First-principles data

Within r2SCAN+rVV10, non-crystalline Ge0.41Si0.25Se0.29S0.05 (remark: a learned potential made the glass) is found to have a material density of 4.13 g cm⁻³.

Within r2SCAN+rVV10, amorphous Y41Si22Lu21Hf16 oxide (remark: a learned potential made the glass) is found to have a material density of 6.13 g cm⁻³.

non-crystalline Si0.88P0.12O2.06 was studied in r2SCAN+rVV10 (remark: a learned potential made the glass), where its material density equals 2.321 g cm⁻³, its E-modulus equals 68.845 GPa, its mean cation coordination number equals 4.010, its bond length (mean) equals 1.611 Å and its energy of formation ΔE_f equals -2.878 eV atom⁻¹.

amorphous Si70Y30 oxide was studied in r2SCAN+rVV10 (remark: a learned potential made the glass), where its material density equals 3.259 g cm⁻³, its E-modulus equals 79.232 GPa, its mean cation coordination number equals 4.729, its bond length (mean) equals 1.904 Å and its energy of formation ΔE_f equals -3.225 eV atom⁻¹.

non-crystalline Ge0.58Si0.42O2 was studied in r2SCAN+rVV10 (remark: a learned potential made the glass), where its material density equals 3.079 g cm⁻³, its E-modulus equals 53.086 GPa, its mean cation coordination number equals 4.025, its bond length (mean) equals 1.695 Å and its energy of formation ΔE_f equals -2.237 eV atom⁻¹.

non-crystalline Sb0.57Te0.13Se0.3 was studied in r2SCAN+rVV10 (remark: a learned potential made the glass), where its material density equals 5.741 g cm⁻³, its E-modulus equals 25.301 GPa, its mean coordination number equals 2.758, its bond length (mean) equals 2.796 Å and its energy of formation ΔE_f equals -0.044 eV atom⁻¹.

Within r2SCAN+rVV10, non-crystalline Ge0.06Se0.94 (remark: a learned potential made the glass) is found to have a material density of 4.157 g cm⁻³, an E-modulus of 11.264 GPa, a mean coordination number of 2.123, a bond length (mean) of 2.365 Å and an energy of formation ΔE_f of 0.043 eV atom⁻¹.

non-crystalline Ge0.16Te0.5S0.34 was studied in r2SCAN+rVV10 (remark: a learned potential made the glass; the alloy has partly unmixed), where its material density equals 4.44 g cm⁻³.

non-crystalline Ta0.71Hf0.17Zr0.12O2.355 was studied in r2SCAN+rVV10 (remark: a learned potential made the glass), where its material density equals 7.66 g cm⁻³.

non-crystalline Ge0.24As0.1Te0.42Se0.24 was studied in r2SCAN+rVV10 (remark: a learned potential made the glass), where its material density equals 4.95 g cm⁻³.

amorphous Co72Hf13Fe8Zr7 was studied in r2SCAN (remark: a learned potential made the glass), where its material density equals 9.761 g cm⁻³, its mean coordination number equals 12.465, its bond length (mean) equals 2.644 Å and its energy of formation ΔE_f equals -0.047 eV atom⁻¹.

non-crystalline Al0.82Hf0.18O1.59 was studied in r2SCAN+rVV10 (remark: a learned potential made the glass), where its material density equals 4.64 g cm⁻³.

non-crystalline Sn0.13As0.32Se0.55 was studied in r2SCAN+rVV10 (remark: a learned potential made the glass), where its material density equals 4.824 g cm⁻³, its E-modulus equals 20.013 GPa, its mean coordination number equals 2.637, its bond length (mean) equals 2.542 Å and its energy of formation ΔE_f equals -0.123 eV atom⁻¹.

Within r2SCAN+rVV10, non-crystalline Nb0.51Ti0.27La0.22O2.145 (remark: a learned potential made the glass) is found to have a material density of 4.839 g cm⁻³, an E-modulus of 87.326 GPa, a mean cation coordination number of 6.062, a bond length (mean) of 2.108 Å and an energy of formation ΔE_f of -3.191 eV atom⁻¹.

Within r2SCAN, a-Fe0.73Si0.05B0.22 (remark: a learned potential made the glass) is found to have a material density of 7.103 g cm⁻³, a mean coordination number of 11.985, a bond length (mean) of 2.457 Å and an energy of formation ΔE_f of -0.021 eV atom⁻¹.

glassy Ta₂O₅-ZrO₂-Al₂O₃ (molar ratio 50.8:41.3:7.9) was studied in r2SCAN+rVV10 (remark: a learned potential made the glass), where its material density equals 6.91 g cm⁻³.

non-crystalline Sn0.39Hf0.21In0.2Mg0.2O1.7 was studied in r2SCAN+rVV10 (remark: a learned potential made the glass), where its material density equals 6.904 g cm⁻³, its E-modulus equals 131.094 GPa, its mean cation coordination number equals 5.801, its bond length (mean) equals 2.090 Å and its energy of formation ΔE_f equals -2.397 eV atom⁻¹.

amorphous Zr58Hf42 oxide was studied in r2SCAN+rVV10 (remark: a learned potential made the glass), where its material density equals 7.19 g cm⁻³.

Within r2SCAN+rVV10, amorphous Al42Ba35Si23 oxide (remark: a learned potential made the glass) is found to have a material density of 3.922 g cm⁻³, an E-modulus of 64.032 GPa, a mean cation coordination number of 5.190, a bond length (mean) of 2.250 Å and an energy of formation ΔE_f of -3.230 eV atom⁻¹.

Within r2SCAN+rVV10, non-crystalline Ta0.52Ba0.19La0.17Ge0.12O1.985 (remark: a learned potential made the glass) is found to have a material density of 6.88 g cm⁻³.

Within r2SCAN+rVV10, non-crystalline La0.4Hf0.33Al0.27O1.665 (remark: a learned potential made the glass) is found to have a material density of 6.66 g cm⁻³.

Within r2SCAN, amorphous Zr66Ta34 (remark: a learned potential made the glass; some cells are partly ordered) is found to have a material density of 9.35 g cm⁻³.

Within r2SCAN+rVV10, amorphous Hf68La32 oxynitride with 49% N (remark: a learned potential made the glass) is found to have a material density of 8.418 g cm⁻³, an E-modulus of 109.269 GPa, a mean cation coordination number of 5.699, a bond length (mean) of 2.248 Å and an energy of formation ΔE_f of -2.700 eV atom⁻¹.

Within r2SCAN+rVV10, amorphous Al49Si19La18Hf14 oxynitride with 23% N (remark: a learned potential made the glass) is found to have a material density of 4.840 g cm⁻³, an E-modulus of 122.066 GPa, a mean cation coordination number of 5.054, a bond length (mean) of 2.042 Å and an energy of formation ΔE_f of -2.873 eV atom⁻¹.